{"compound": "initially clean Si(111)-(2×2) adatom–rest-atom surface after adsorption of 10.4 H atoms per nm²", "system": "removal of one surface atom as SiH2(g), 1.53 nm² cell", "method": "RPBE//r2SCAN+rVV10", "remark": "not checked against measurements; a rebuilt layer, which a real surface needn't reach; an upper bound", "energy of removal at the most favourable site found, using surface ligands where any are needed [eV]": 2.44}
{"compound": "Si0.5Ge0.5(100)-(2×1), with one H on each dimer atom, after adsorbing 4.9 HCl per nm²", "system": "removal of one surface atom as GeH2(g), 1.23 nm² cell", "method": "RPBE//r2SCAN+rVV10", "remark": "not checked against measurements; a rebuilt layer, which a real surface needn't reach; an upper bound; one random arrangement of the alloy", "energy of removal at the most favourable site found, using surface ligands where any are needed [eV]": 2.42}
{"compound": "hydroxylated monoclinic HfO2(001), with 7.6 bridging OH per nm², after adsorbing 5.7 HF per nm²", "system": "removal of one surface atom as H2O(g), 1.05 nm² cell", "method": "rev-vdW-DF2//r2SCAN+rVV10", "remark": "not checked against measurements; a rebuilt layer, which a real surface needn't reach; an upper bound", "energy of removal at the most favourable site found, using surface ligands where any are needed [eV]": 0.91}
{"compound": "hydroxylated rutile SnO2(110), with 4.7 terminal OH and 4.7 bridging OH per nm², after replacing 4.7 OH per nm² by Cl", "system": "removal of one surface atom as SnCl4(g), 1.29 nm² cell", "method": "RPBE//r2SCAN+rVV10", "remark": "not checked against measurements; an upper bound; sensitive to the slab's thickness", "energy of removal at the most favourable site found, using surface ligands where any are needed [eV]": 2.80}
{"compound": "initially bare Al(110), after adsorbing 17.8 Br per nm²", "system": "removal of one surface atom as AlBr2(g), 0.90 nm² cell", "method": "rev-vdW-DF2//r2SCAN+rVV10", "remark": "not checked against measurements; a rebuilt layer, which a real surface needn't reach; an upper bound", "energy of removal at the most favourable site found, using surface ligands where any are needed [eV]": 1.06}
{"compound": "Ru(0001) precovered with 1/4 ML O in hcp hollow sites (2×2) after adsorption of 15.9 F atoms per nm²", "system": "removal of one surface atom as RuO2F2(g), 1.01 nm² cell", "method": "r2SCAN+rVV10", "remark": "not checked against measurements; a rebuilt layer, which a real surface needn't reach; an upper bound", "energy of removal at the most favourable site found, using surface ligands where any are needed [eV]": 3.78}
{"compound": "initially bare Cu(100), after adsorbing 15.8 Br per nm²", "system": "removal of one surface atom as CuBr2(g), 1.01 nm² cell", "method": "rev-vdW-DF2//r2SCAN+rVV10", "remark": "not checked against measurements; a rebuilt layer, which a real surface needn't reach; an upper bound", "energy of removal at the most favourable site found, using surface ligands where any are needed [eV]": 2.20}
{"compound": "initially bare amorphous InGaZnO4 surface after substitution of 2 Cl for each of 7.7 O atoms per nm²", "system": "removal of one surface atom as InCl3(g), 1.16 nm² cell", "method": "r2SCAN+rVV10", "remark": "not checked against measurements; a rebuilt layer, which a real surface needn't reach; an upper bound; one patch of a glass that a learned potential made", "energy of removal at the most favourable site found, using surface ligands where any are needed [eV]": 1.34}
{"compound": "HCl-adsorbed Ge(100) (θ = 6.3 HCl/nm², clean starting surface: p(2×2), buckled dimers)", "system": "removal of one surface atom as GeCl2(g), 1.28 nm² cell", "method": "RPBE//r2SCAN+rVV10", "remark": "not checked against measurements; a rebuilt layer, which a real surface needn't reach; an upper bound", "energy of removal at the most favourable site found, using surface ligands where any are needed [eV]": -0.01}
{"compound": "initially bare CoSi2(111), ending in a Si-Co-Si trilayer, after adsorbing 8.2 F per nm²", "system": "removal of one surface atom as SiF4(g), 1.10 nm² cell", "method": "rev-vdW-DF2//r2SCAN+rVV10", "remark": "not checked against measurements; an upper bound", "energy of removal at the most favourable site found, using surface ligands where any are needed [eV]": 2.30}
{"compound": "Ir(111) + 3.9 N/nm² (adsorbed on the bare surface)", "system": "removal of one surface atom as Ir(g), 0.76 nm² cell", "method": "RPBE//r2SCAN+rVV10", "remark": "not checked against measurements; an upper bound", "energy of removal at the most favourable site found, using surface ligands where any are needed [eV]": 7.39}
{"compound": "α-Al2O3(0001) bearing 15.3 bridging OH groups per nm², after uptake of 4.4 HF per nm²", "system": "removal of one surface atom as AlF3(g), 1.37 nm² cell", "method": "r2SCAN+rVV10", "remark": "not checked against measurements; a rebuilt layer, which a real surface needn't reach; an upper bound", "energy of removal at the most favourable site found, using surface ligands where any are needed [eV]": 4.85}